{"formula": "gaseous CHClI2", "case": "name: chlorodiiodomethane", "xc": "binary-encounter-Bethe (BEB) theory on G0W0 levels//ωB97X-D3(BJ)", "remark": "not checked against measurements", "Maxwell-averaged electron ionisation rate coefficient ⟨σv⟩ at Te = 2 eV [m³/s]": 7.4e-16, "Maxwell-averaged electron ionisation rate coefficient ⟨σv⟩ at Te = 3 eV [m³/s]": 5.5e-15, "Maxwell-averaged electron ionisation rate coefficient ⟨σv⟩ at Te = 5 eV [m³/s]": 3.2e-14, "Maxwell-averaged electron ionisation rate coefficient ⟨σv⟩ at Te = 10 eV [m³/s]": 1.4e-13}
{"formula": "low-cristobalite SiO₂(101) carrying 4.9 single (Q³) SiOH groups per 100 Å²", "case": "reaction O-AlMe(OH)* + H2O → O-Al(OH)2* + CH4 (co-reactant's ligand exchange; following O-H* + AlMe3 → O-AlMe2* + CH4 and then O-AlMe2* + H2O → O-AlMe(OH)* + CH4; the grafted Al is bonded to one O and one OH of the surface), periodic cell with a 1.63 nm² cross section", "xc": "transition-state theory on r²SCAN+rVV10", "remark": "this method missed its lab check on barriers", "log10 of the pseudo-first-order rate constant (s⁻¹) for reaction of a free site with the gas at 1 Torr and 200 °C": -0.1, "log10 of the pseudo-first-order rate constant (s⁻¹) for reaction of a free site with the gas at 1 Torr and 300 °C": 0.1, "log10 of the pseudo-first-order rate constant (s⁻¹) for reaction of a free site with the gas at 1 Torr and 400 °C": 0.3, "log_10 k(100 °C) for barrier crossing by the adsorbed reactant (k in s⁻¹)": -3.4, "log_10 k(200 °C) for barrier crossing by the adsorbed reactant (k in s⁻¹)": 0.0, "log_10 k(300 °C) for barrier crossing by the adsorbed reactant (k in s⁻¹)": 2.2}
{"formula": "bare Pt(111)", "case": "ordered monolayer of the carboxylic acid C12H22O2 (R-COOH → RCOO* + ½ H2, R = undec-10-enyl), 4.28 molecules per nm², 2 per cell", "xc": "BEEF-vdW on rev-vdW-DF2 geometries", "remark": "this kind of calculation missed its lab check; such changes were mostly too negative", "work function change upon coating [eV]": -1.52}
{"formula": "a-InZnO (In:Zn = 1:5)", "case": "O atom (neighbours Zn at 1.95 Å (which has 4 O), Zn at 1.95 Å (4 O), Zn at 2.03 Å (5 O), Zn at 2.29 Å (4 O); 3.33 Å from the defect) at an O vacancy holding one H (charge +1; as H on metal; the missing O was bonded to 1 In and 3 Zn; nearest metals Zn at 2.1 Å, Zn at 2.2 Å, Zn at 2.4 Å, In at 2.4 Å and Zn at 3.1 Å)", "xc": "LAK ΔSCF on r²SCAN geometries", "remark": "not checked against measurements; a learned potential made the glass; without the cell's charged background, about 0.2 eV higher per unit of positive charge", "XPS chemical shift ΔEb of the O 1s level relative to its mean in the defect-free film [eV]": 0.06}
{"formula": "wurtzite ZnO", "sg": "P6₃mc, no. 186", "case": "Ag_{Zn}–Li_{Zn} pair, charge 0, spin 1, about Cs symmetry, nucleus: Zn with 4 O at 1.92 to 2.01 Å, 3.34 Å from the atom with the most spin, mean of 2 alike", "xc": "PBEsol on HSE06 geometries", "remark": "the sign means little, as η is near 1", "zinc-67 nuclear quadrupole coupling constant (NQCC) [MHz]": -11.3}
{"formula": "beta-Ga₂O₃", "sg": "C2/m, no. 12", "case": "Zr_{Ga}–V_{Ga} pair, 4-fold O-coordinated Ga site (mean distance 1.84 Å) and 4-fold O-coordinated Ga site (mean distance 1.84 Å), total magnetic moment 2 μB for q = 0 and 1 μB for q = -1", "xc": "DD-r²SCAN", "remark": "it has rearranged away from the named sites; one charge is never the lowest (negative U); such barriers missed their lab check, and real ones can be far lower", "Marcus barrier height for electron trapping at the defect with charge 0 [eV]": 0.36}
{"formula": "AlMe2(OiPr) adsorbed on bare θ-TaN(0001), ending in Ta", "case": "coverage 1.12 per nm², intact", "xc": "r²SCAN+rVV10", "remark": "the surface is metastable, as it has a lower form; at best metastable, as a reacted form is lower in r2SCAN+rVV10", "distortion energy of the surface on adsorption [eV]": 0.25, "E_def(adsorbate) [eV]": 1.59, "interaction energy (E_int) of the distorted fragments, adsorbate and surface [eV]": -5.21, "adsorption energy contribution from nonlocal vdW correlation [eV]": -0.72}
{"formula": "lone Cl ad-atom on Al(100)", "xc": "transition-state theory on PBEsol with r²SCAN+rVV10's prefactor", "remark": "the same calculation in r2SCAN+rVV10 missed its lab check on barriers", "hopping rate per path in the easiest direction at 25 °C [s⁻¹]": 7.7e+10}
{"formula": "amorphous Ga-Zn oxide (Ga:Zn = 5:1)", "case": "O atom (bonded to 3 Ga; 3.84 Å from the defect) at an O vacancy (charge 0; the missing O was bonded to 1 Ga and 2 Zn; nearest metals Ga at 1.5 Å, Zn at 1.6 Å, Zn at 2.5 Å, Ga at 3.2 Å and Ga at 3.5 Å)", "xc": "DFT-r2SCAN", "remark": "such values missed their lab check; a learned potential made the glass", "¹⁷O NMR quadrupolar coupling parameter C_Q [MHz]": 4.06, "asymmetry parameter η of the electric field gradient tensor": 0.84}
{"formula": "amorphous In-Ga-Zn oxide (In:Ga:Zn = 3:2:1)", "case": "O atom (neighbours Ga at 1.81 Å (which has 4 O), Ga at 1.88 Å (5 O), In at 2.10 Å (6 O); 3.44 Å from the defect) at an O vacancy (charge 0; the missing O was bonded to 3 In and 1 Ga; nearest metals In at 1.9 Å, In at 2.1 Å, In at 2.4 Å, Ga at 2.4 Å and Ga at 3.7 Å)", "xc": "HSE06 on r²SCAN geometries", "remark": "such values missed their lab check; a learned potential made the glass; it may ionize in a larger cell; the sign means little, as η is near 1", "¹⁷O NMR quadrupolar coupling parameter C_Q [MHz]": 4.06, "asymmetry parameter η of the electric field gradient tensor": 0.86}
{"formula": "conversion of adsorbed Ir(CH₂CHCH₂)(CO)₃ and adsorbed hydrogen into adsorbed Ir(CO)₃ and adsorbed CH₃CHCH₂ on Ir(100)", "xc": "r²SCAN+rVV10//rev-vdW-DF2", "remark": "this method puts whole depositions too far uphill", "energy change of the surface reaction, each species adsorbed on its own [eV]": 0.15}
{"formula": "interstitially incorporated H close to where an amorphous HfO₂ film meets a single layer of WS₂", "case": "interface 2, 0.4 Å deep in monolayer WS₂, binds 1 O when in charge state +1 and 1 Hf when in charge state -1", "xc": "HSE06+D3(BJ)", "remark": "one site in one model; this method missed its lab check", "one third of the trace of the 183W hyperfine tensor A, atom with the most spin, charge state 0 [MHz]": 40.4}
{"formula": "a-InGaZnO (In:Ga:Zn = 1:4:1)", "case": "O atom (bonded to 2 In and 2 Ga; 2.92 Å from the defect) at interstitial H (charge -1; as H on metal; nearest metals In at 1.9 Å, Ga at 1.9 Å, Zn at 2.6 Å, Ga at 2.8 Å and Zn at 3.1 Å)", "xc": "HSE06 on r²SCAN geometries", "remark": "such values missed their lab check; a learned potential made the glass; usually not the lowest form at this charge; includes a lasting rearrangement of the glass", "¹⁷O NMR quadrupolar coupling parameter C_Q [MHz]": -3.19}
{"formula": "intermetallic NbAl₃", "sg": "I4/mmm, no. 139", "case": "Be solute, chemical-potential range limited by precipitation of the pure elements or by vacancies forming spontaneously, without other compounds as competing phases", "xc": "RPBE on r²SCAN geometries", "remark": "the same calculation in r2SCAN missed its lab check", "Q (V_Al mechanism, equilibrium, Nb-rich, from the most stable site) [eV]": 2.74, "equilibrium activation energy for diffusion by the Al vacancy mechanism, relative to its most stable site (Al-rich limit) [eV]": 3.30}
{"formula": "freestanding ZrO₂ membrane with (001) faces and 6 cation layers, derived from the monoclinic P21/c polymorph", "case": "2×1 cell, bare, 1 Ti_Zr per 54 Å² cell, dopants in the middle layers", "xc": "r²SCAN+rVV10", "remark": "not checked against measurements", "average bond-vector distortion on doping, cation layer 1 from the surface, two-face average [Å]": 0.04, "average bond-vector distortion on doping, cation layer 2 from the surface, two-face average [Å]": 0.07, "average bond-vector distortion on doping, cation layer 3 from the surface, two-face average [Å]": 0.10}
{"formula": "clean (110) facet of InAs", "case": "etch step Cl2(g) → Cl (on 1 As) + Cl (on 1 In) (Cl2 breaking its Cl-Cl bond), periodic slab with a lateral area of 1.57 nm²", "xc": "r²SCAN+rVV10", "remark": "not checked against measurements", "ΔE_rxn from isolated reactants to product [eV]": -2.87}
{"formula": "reaction ScI* → Sc* + I* on Sc/Si-terminated ScSi(010) (axes c < a < b)", "xc": "RPBE//rev-vdW-DF2", "intrinsic activation energy of the surface step, from the adsorbed reactant [eV]": 0.60}
{"formula": "B_Ru substitutional defect in amorphous Ru₈₀P₂₀", "case": "averaged over sites", "xc": "PBEsol on r²SCAN geometries", "remark": "the same calculation in r2SCAN missed its lab check; a learned potential made the glass; some hops differ from the host atom's; sites were chosen for an easy hop of the host's atom", "vacancy-mechanism activation energy referenced to Ru self-diffusion, ΔEm − Eb with Eb positive for attraction [eV]": 0.16}
{"formula": "reaction CO* → C* + O* on Al/Cu-terminated θ-CuAl2(101)", "xc": "harmonic transition-state theory on rev-vdW-DF2", "remark": "this method missed its lab check on barriers", "log10 of the forward rate coefficient in s⁻¹ at 200 °C": 6.7, "log10 of the forward rate coefficient in s⁻¹ at 300 °C": 7.7, "log10 of the forward rate coefficient in s⁻¹ at 400 °C": 8.4, "reactive sticking coefficient at 300 °C (log10)": -2.9}
{"formula": "CuAu-I ordered InGaAs₂", "case": "C_{As}–Te_{As} pair, In and Ga in alternate (001) planes (the real alloy is mostly random), charge 0, Cs symmetry, local vibrational mode: the 3rd highest of 3", "xc": "DFT-r2SCAN", "harmonic vibrational frequency [cm-1]": 516, "harmonic vibrational frequency (64-site supercell, single k-point) [cm-1]": 504, "vibrational frequency in the harmonic approximation with the defect's C labelled as ¹³C rather than ¹²C [cm-1]": 496}
{"formula": "corundum (Al₂O₃)", "case": "Ca_{Al}–Ca_{Al} pair, charge -1, spin 1/2, about C1 symmetry, nucleus: Al with 6 O at 1.85 to 1.98 Å, 2.76 Å from the atom with the most spin", "xc": "DFT-HSE06", "remark": "the isotropic part lacks core polarization", "²⁷Al principal hyperfine constant Aii (smallest in magnitude) [MHz]": -9.77, "aluminum-27 A-tensor principal value ranked second by magnitude [MHz]": -11.5, "largest-magnitude principal value of the ²⁷Al hyperfine tensor [MHz]": -12.3}
{"formula": "a-GaZnO (Ga:Zn = 1:1)", "case": "Ga atom (bonded to 4 O; 3.64 Å from the defect) at an O vacancy with one H 4.0 Å away (charge -1; as H on metal; the missing O was bonded to 2 Ga and 2 Zn; the metals nearest to the vacant site are Ga at 1.3 Å, Zn at 1.8 Å, Zn at 2.1 Å, Zn at 3.2 Å and Zn at 3.4 Å)", "xc": "DFT-r2SCAN", "remark": "not checked against measurements; a learned potential made the glass; metals trap two of the electrons; without the cell's charged background, about 0.2 eV higher per unit of positive charge; with the core hole its sign may differ", "ΔEB(Ga 1s, initial state) with respect to the pristine-film Ga average [eV]": -0.18, "initial-state gallium 1s core-electron binding energy minus that of the same atom without the defect [eV]": -0.10}
{"formula": "monoclinic ZrO₂", "sg": "P2₁/c, no. 14", "case": "F_{O}–Ge_{Zr} pair, lowest-energy configuration for each charge state", "xc": "DFT-HSE06", "remark": "not checked against measurements", "P_min (q = +1, EF at VBM), lowest principal value of the elastic dipole tensor Pij (P > 0 for expansion) [eV]": -6.9, "intermediate principal value of the elastic dipole tensor (positive = expansive) for charge state +1, Fermi level at the VBM [eV]": -5.7, "highest principal component of the elastic dipole tensor, P_max (charge state +1, Fermi level at the valence band maximum, positive for expansion of the host) [eV]": 6.6}
{"formula": "wurtzite AlN", "case": "O_{N}–Si_{Al} pair, charge -1, spin 1/2, about Cs symmetry, nucleus: Al with 4 N at 1.87 to 1.91 Å, 5.13 Å from the atom with the most spin, mean of 2 alike", "xc": "DFT-HSE06", "e²qQ/h of ²⁷Al [MHz]": 3.26, "ηQ": 0.47, "net spin within the atom's Voronoi cell [electrons]": 0.006, "net s-electron spin within the atom's projector augmented-wave sphere [electrons]": 0.002, "p-projected spin magnetization within the atom's PAW sphere [electrons]": 0.002}